solid Hf(C16H34N2O2)(OiPr)2 (C16H34N2O2 has SMILES CN(CCN(C)CC([O-])C(C)(C)C)CC([O-])C(C)(C)C), molecular crystal, P1̄ symmetry, primitive-cell Z = 2, hypothetical structure with the Ti analogue as template by rev-vdW-DF2 => crystal density 1.476 g/cm3
vitreous MgSiO₃, one H2 molecule, at the transition state in one cell's bottleneck window, ringed by 3 magnesium, 3 silicon and 6 oxygen atoms, centered 1.1 Å from the nearest atom of the unperturbed matrix, closest approach 1.69 Å between hydrogen and oxygen by r2SCAN+rVV10 (remark: a learned potential made the glass; bonds of the glass change) => highest harmonic frequency of the guest (host atoms fixed) 3810 cm^-1, 2nd highest guest harmonic frequency in the frozen-host approximation 1290 cm^-1, guest harm. vib. freq. (3rd highest, glass fixed) 860 cm^-1, harmonic vibrational frequency of the guest's 4th highest mode with the glass atoms frozen 720 cm^-1, harmonic vibrational frequency of the guest's 5th highest mode with the glass atoms frozen 550 cm^-1
gaseous PbCl, name: lead monochloride by binary-encounter-Bethe (BEB) theory on Hartree-Fock orbitals with an ωB97M-V threshold (remark: not checked against measurements; too low, as an outer core shell is left out) => maximum total electron ionization cross section σ_max 7.98 Å², electron energy at the peak of the ionisation cross section 54 eV
V_O with added H near the a-SiO₂/a-InGaZnO₄ interface (model 2), 0.5 Å into the a-InGaZnO₄ from interface 2 by r2SCAN meta-GGA (remark: one site in one model; the defect moves or rebonds away from this site; a lower structure may be missing; the passivant doesn't stay bonded at the defect; includes a wider rearrangement of the stack; not checked against measurements) => E_reaction (passivation, H₂ reservoir) at E_F = E_midgap of amorphous InGaZnO₄, negative for exothermic -0.49 eV
MoO2Cl adsorbed on Mo(111) by r2SCAN+rVV10//rev-vdW-DF2 (remark: the same calculation in rev-vdW-DF2 missed its lab check) => energy of adsorption (negative = exothermic) -7.48 eV, E_f (vs. Mo(s), HCl(g), H₂O(g), H₂(g)) -5.54 eV
4H polytype of SiC (P6₃mc) with aluminum substituted for 2.78% of its silicon atoms (1.3×10²¹ dopants per cm³), charge-neutral periodic doping, hexagonal site bonded to 4 carbon atoms, cell fixed to the undoped r2SCAN lattice, dopant site symmetry 3m, no spin-orbit interaction by TASK on r2SCAN geometries (remark: not checked against measurements; another form is close in energy, and other methods may prefer it) => E_VBM − E_F (pristine host, rigid bands, equal hole concentration) 0.204 eV, rigid-band density of states at the Fermi level of the undoped host at the same hole concentration 9.8e+21 per eV per cm³
Σ11 (332)[1-10] symmetric tilt grain boundary in CsCl-type IrAl by DFT (PBEsol) (remark: not checked against measurements) => work of separation, W_sep 3.73 J m⁻²
reactant complex of the gas-phase protolysis Cu(Me-amd) + HCl → CuCl + HMe-amd, singlet; HMe-amd: N,N'-dimethylacetamidine, Me-amd: N,N'-dimethylacetamidinate by ωB97X-D3(BJ) => scissile Cu–N bond distance 2.01 angstrom, Mayer bond order of the Cu–N bond broken in the reaction 0.88, scissile H–Cl bond distance 1.29 angstrom, Mayer bond order of the H–Cl bond broken in the reaction 0.94, Cu–Cl distance (bond formed in the reaction) 2.23 angstrom, MBO(Cu–Cl) for the bond formed during the reaction 0.45
the reaction dmap* + O* → CH3N(CH2)CH2CH(CH3)O* + OH* on Ni(111), dmap: 1-dimethylamino-2-propoxide by harmonic transition-state theory on RPBE//rev-vdW-DF2 => log10 of the forward rate constant in s⁻¹ at 200 °C, per site at unit coverages -3.1, log10 of the forward rate constant in s⁻¹ at 300 °C, per site at unit coverages -0.3, log10 of the forward rate constant in s⁻¹ at 400 °C, per site at unit coverages 1.7, log10 of the reverse rate coefficient in s⁻¹ per surface site at 300 °C, for unit coverages of the reacting species 3.1
amorphous HfO2 with 6.7 OH per nm², reaction O-[C3H9Si]* + Hf(NMe2)4 → O-Hf(NMe2)3* + [C3H9Si]NMe2 (Hf(NMe2)4 = tetrakis(dimethylamido)hafnium) at a full inhibitor layer of hexamethyldisilazane (bound by SiMe3(NHSiMe3) + H* → SiC3H9* + SiC3H11N; 2.5 per nm²), less one molecule per cell,, 1.19 nm² cell, gas at 10 Pa by transition-state theory on ωB97M-V//r2SCAN+rVV10 (remark: not checked against measurements; from a constrained structure, not a true saddle; one patch of a glass that a learned potential made; other bonds change too; with estimated vibrations) => log10(r_net / s⁻¹) per site at 150 °C, competing reactions neglected -5.4, log10(r_net / s⁻¹) per site at 250 °C, competing reactions neglected -5.9, log10(r_net / s⁻¹) per site at 350 °C, competing reactions neglected -6.2
In-Zn-O in the amorphous phase (In:Zn at. ratio 1:3), O atom (bonded to 1 In and 3 Zn; 3.36 Å from the defect) at an O vacancy (charge 0; the missing O was bonded to 1 In and 3 Zn; nearest metals Zn at 1.7 Å, Zn at 1.8 Å, In at 2.0 Å, Zn at 2.4 Å and In at 3.3 Å) by r2SCAN meta-GGA (remark: not checked against measurements; a learned potential made the glass; with the core hole its sign may differ) => initial-state O 1s core-level binding energy shift relative to the O average in the defect-free film 0.48 eV, initial-state oxygen 1s core-electron binding energy minus that of the same atom without the defect 0.18 eV
gas-phase silylation Ir(acac)(CO)2 + SiH2Cl2 → Ir(SiHCl2)(CO)2 + Hacac, Hacac: acetylacetone (enol), acac: acetylacetonate by PW6B95-D3(BJ)//ωB97X-D3(BJ) (remark: not checked against measurements) => H(TS) − ΣH(isolated starting reactants) at 298 K for step 2 of 2 on the singlet path 94.9 kJ mol⁻¹